Ag1 Cd1 Mg2 (Fm-3m, cubic), at 8 GPa by WC → mean density of states in a window of roughly ±0.2 eV centred on EF 0.242 states/eV per atom, ⟨vF⟩ 13.44 10⁵ m/s
ordered ZrSi0.5Ge0.5 (Pmn2_1, orthorhombic) by PET-MAD-S 1.6 (machine-learned potential) → E_f -0.93 eV per atom
Ge1 Pt1 Se1 Te1 (P4/mmm, tetragonal) by r2SCAN+SOC → ⟨vF⟩ 9.750 10⁵ m/s
SiSn (Cm), -0.75% biaxial strain in the (001) plane by PET-OMAD-S (machine-learned potential) → cell volume per atom 26.3 Å³ per atom
Bi1 Ga1 H2 Te2 (Pmm2, orthorhombic) by PBEsol → density 7.088 g/cc, mean nearest-neighbour distance 2.219 Å, length of lattice vector c 8.004 Å, mean Bi-site bond distance (CN = 2) 2.005 Å
Al2 B3 N5 (R3m, rhombohedral) by PBEsol → me* 0.44 m_e
C2 Ge2 Si3 Ta1 (P3m1, trigonal) by rev-vdW-DF2 → cell volume per atom 14.6 Å³ per atom
Ba2 Fe1 Nb1 O6 (P4/mmm, tetragonal) by CHGNet 0.3.0 (machine-learned potential) → elastic stiffness constant C44 57.85 GPa, VRH Poisson's ratio 0.293, isotropic aggregate VP 5.880 km s⁻¹, polycrystalline shear wave velocity 3.183 km s⁻¹, ΘD (elastic) 438.6 K